DFT results

Compound & Space group & System & Functional & Remark & Result \\
\hline
AlCl3 on clean monoclinic HfO2(001) & - & undissociated, 0.95 molecules/nm² & HSE06-D3//r2SCAN+rVV10 & not checked against measurements; counts from the monomer, though the vapour can be largely dimers; the surface is metastable, as it has a lower form; at best metastable, as a reacted form is lower in r2SCAN+rVV10 & adsorption energy (negative if bound) -3.84 eV \\
low-density amorphous InGaZnO4 (5.53 g/cm³) & - & O atom (bonded to 3 In and 1 Zn; 3.68 Å from the defect) at an O vacancy (charge +2; the missing O was bonded to 3 In and 1 Ga; nearest metals Ga at 2.1 Å, In at 2.4 Å, In at 2.4 Å, In at 2.6 Å and In at 3.1 Å) & LAK on r2SCAN geometries & such values missed their lab check; a learned potential made the glass & quadrupole coupling C_Q of ¹⁷O -0.96 MHz \\
α-alumina & R-3c, rhombohedral & fluorine substituting for oxygen next to an oxygen vacancy, charge 0, spin 1/2, about C1 symmetry, nucleus: O with 4 Al at 1.85 to 2.01 Å, 3.06 Å from the atom with the most spin & r2SCAN on HSE06 geometries & in a test radical the isotropic part was over 25% off the all-electron value & isotropic ¹⁷O hyperfine coupling a -41.2 MHz; axial ¹⁷O hyperfine coupling b (A∥ = a + 2b) -5.44 MHz \\
elementary step CH3Cl* + * → CH3* + Cl* on Rh(211) & - & - & harmonic transition-state theory on rev-vdW-DF2 & this method missed its lab check on barriers & log10 of the forward rate constant in s⁻¹ (200 °C) 7.8; log10 of the forward rate constant in s⁻¹ (300 °C) 8.6; log10 of the forward rate constant in s⁻¹ (400 °C) 9.3; log10 of the backward rate constant in s⁻¹ (300 °C, per site at unit coverages) -5.0; log10 of the reaction probability per collision from the gas (300 °C) -0.1 \\
ZB gallium arsenide & - & arsenic vacancy, M_tot = 1 μ_B at q = 0, M_tot = 0 μ_B at q = -1 & DD-r2SCAN + one-dimensional multiphonon theory with HSE06 coupling & one charge is never the lowest (negative U); one vibration describes it poorly; such values missed their lab check badly, and real capture can be far faster & direct multiphonon capture cross-section at 300 K (electron capture at charge 0) 3.4e-14 cm² \\
interstitial Mo atom in OSG (SiCOH) with two methyl groups per three Si atoms & - & charge state +1, averaged over cells & r²SCAN & the glass is a bond-switching model; a saddle is unconfirmed & Bader charge of Mo (at the transition state of migration) 1.07 e; net spin moment (at the transition state of migration) 3.5 μB; distance from Mo to its nearest atom (at the transition state of migration) 1.91 Å; strain energy of the glass (at the transition state of migration) 2.63 eV \\
pristine m-WO3(001) & - & ordered monolayer of the thiol C6H6S (R-SH → RS* + H*, R = phenyl, H* on a surface anion), 1.84 molecules/nm², 1 per cell & BEEF-vdW on rev-vdW-DF2 geometries & not checked against measurements; protons moved, so the layer isn't quite the equation's product & reaction energy per molecule (from the uncoated surface and the gas, negative if favourable) -0.70 eV \\
quartz (silica) & P3_221, trigonal & erbium substituting for silicon, optimal growth conditions for doping, Er at -8.44 eV and Si at -6.86 eV on a chemical-potential scale where the pure elements are 0 & r2SCAN with HSE06 band edges & not converged with the cell's size; the guest's 4f shell is frozen; not checked against measurements & formation energy with Fermi level at valence band top (charge +2) 2.63 eV; formation energy with Fermi level at valence band top (charge -1) 6.51 eV; formation energy with Fermi level in mid gap 2.61 eV \\
gaseous Mo(MeCp)2⁺ & - & quartet, cation of: bis(methylcyclopentadienyl)molybdenum & ωB97X-D3(BJ) & - & Hirshfeld charge on the Mo atom 0.60 e; Hirshfeld charge on each methylcyclopentadienyl ligand 0.20 e; Hirshfeld spin population on the Mo atom 2.59; Hirshfeld spin population on each methylcyclopentadienyl ligand 0.21 \\
hydrogenated amorphous silicon carbonitride (SiCN:H) with 21% H (modelled as Si46N32C26H28) & - & one NH3 molecule, at one cell's bottleneck, in a ring of 9 Si, 3 C and 6 N atoms, centred 1.9 Å from the nearest atom of the undisturbed glass, closest contact H to H 1.66 Å & PBE0-D3(BJ) on r2SCAN+rVV10 geometries & not checked against measurements; the glass is a bond-switching model; for the intact gas, which may also react with the glass & barrier to permeation (highest point of the easiest path through the glass, relative to the free gas) 1.07 eV; barrier to diffusion (highest point of the easiest path through the glass, relative to the lowest site) 1.78 eV \\
gaseous Ru(iPrCp)2 & - & name: bis(isopropylcyclopentadienyl)ruthenium & ωB97M-V//ωB97X-D3(BJ) & - & change in the cation's energy on relaxing from the neutral's geometry -0.22 eV \\
single N-for-O substitution in an amorphous oxide with cation composition In:Ga:Zn = 1:3:2 & - & EF at the CB minimum, chemical potentials set to half the N2 and O2 energies, oxygen site previously 1.84 Å from Ga, 1.88 Å from Zn and 2.22 Å from In & HISS & a learned potential made the glass; not checked against measurements, and a related check on crystals missed; a single hole may be bound too weakly; one site in one model & formation energy (charge 0) 4.60 eV \\
oxygen interstitial defect in a-In-Ga-O, In/Ga = 2/1 & - & at a site where it rests at charge 0 as a peroxide ion, with O bonded to In at 2.12 Å, In at 2.19 Å, and O bonded to In at 2.22 Å, In at 2.25 Å, In at 2.35 Å, Fermi level at the conduction band minimum, against ½O2 & HISS & a learned potential made the glass; not checked against measurements, and a related check on crystals missed; a single hole may be bound too weakly; one site in one model & formation energy (charge -1) 0.42 eV \\
clean CoSi2(111) surface with Si–Co–Si trilayer termination & - & surface Co atom (bonded to 7 Si, and to 2 C of the adsorbate; 0.2 Å below the adsorbate-free surface's top heavy atom) beside intact adsorbed hexafluoroacetylacetone (enol), at a coverage of 0.91/nm² & r2SCAN+rVV10 & - & shortest bond length Co-Si 2.24 Å; longest bond length Co-Si 2.58 Å; shortest bond length Co-C (to the adsorbate) 2.07 Å; longest bond length Co-C (to the adsorbate) 2.12 Å \\
interstitial O in a stack of amorphous Al2O3 between TaN(001) electrodes & - & 1.9 Å from the electrode's outer plane at interface 1, 8.0×10¹³ per cm² & LAK & one site in one model; another form of the defect shifts it differently; only its sign was checked against measurements & shift of the electron barrier (positive if the effective work function rises) 0.59 eV \\
Sn substituting for Al at the Σ5 (310)[001] symmetric tilt grain boundary in θ-CuAl2 & - & solute replacing Al at 1.6 Å from the GB plane, coverage of 1 atom per 0.91 nm² & r²SCAN & not checked against measurements & segregation energy from a substitutional site in bulk CuAl2 (negative if bound) -0.08 eV \\
TiCl4/purge/Al(CH3)2Cl/purge/H2/purge thermal ALD cycle for TiAl on γ-TiAl(110) (Al-terminated) & - & doses: 10 Pa for 2 s then 100 Pa for 10 s then 100 Pa for 10 s, with 5 s purges & a mean-field microkinetic model on RPBE//rev-vdW-DF2 (worse than guessing on published processes) & this model missed its lab check; saturation is unsure, as dense layers rebuild the surface; etching, with solid C favoured; that may be false, as this functional puts deposition too far uphill; the amount may depend on the film's assumed reach; etching may be this functional's error & net Al growth per cycle (300 °C) -7.5 atoms/nm²; net Ti growth per cycle (300 °C) -7.5 atoms/nm² \\
yttrium aluminum garnet (YAG) & - & molybdenum substituting for aluminum, substitutional site 16a, coordination number 6 with O ligands, mean bond length at the site 1.92 Å & r²SCAN & this charge state isn't settled & distance from the Mo atom to its nearest neighbour, O (charge -1) 2.10 Å; displacement of the Mo atom from the lattice site (charge -1) 0.15 Å \\
alpha-Si3N4 & P31c & Ga on Si's site, on the 6c site with 4 N neighbours at a mean 1.73 Å & DD-RSH-CAM & a lower state may be missing; this method missed its lab check on levels & emission width at 300 K (electron capture at charge 0) 0.70 eV \\
Sb_4 on NH-terminated TiN(111), NH filling every site of the next N layer & - & lowest-energy structure lying parallel to the surface & r2SCAN+rVV10 & an idealized termination & shortest Sb-Sb distance within the cluster 2.77 Å; shortest distance to a surface H atom 2.85 Å; net Bader charge on the cluster -0.45 e; net Hirshfeld spin moment on the cluster 0.6 μB; adhesion energy against the free cluster frozen in this shape (positive if bound) 1.39 eV \\
P21/c Hf0.5Zr0.5O2 co-doped with 3.12% Al and 3.12% Sc on the cation sublattice, charge-compensated by vacancies on 1.56% of O sites & - & fully relaxed, single Hf15Zr15AlScO63 SQS & HSE & not checked against measurements & shortest edge of the pseudocubic cell 5.138 Å; middle edge of the pseudocubic cell 5.173 Å; longest edge of the pseudocubic cell 5.291 Å \\
gas-phase reaction Se(OiPr)2 → Se(OiPr) + OiPr & - & - & a collision-limit estimate on r2SCAN-D4//PBE0-D3(BJ) & not checked against measurements & log10 of an upper bound on the high-pressure rate constant in s⁻¹ (200 °C) -4.9; log10 of an upper bound on the high-pressure rate constant in s⁻¹ (300 °C) -0.5; log10 of an upper bound on the high-pressure rate constant in s⁻¹ (400 °C) 2.6 \\
B20 ruthenium monosilicide & - & tin substituting for silicon & r²SCAN & - & Bader charge of the Sn atom (defect charge 0) 0.70 e \\
the gas-phase reaction Hf(CH3)2Cp2 → Hf(cyclo[CCHCHCHCH])(CH3)Cp + CH4 & - & - & RPBE//PBE0-D3(BJ) & the same calculation in ωB97M-V missed its lab check on main-group barriers & activation enthalpy at 298 K (one step) 221.9 kJ/mol \\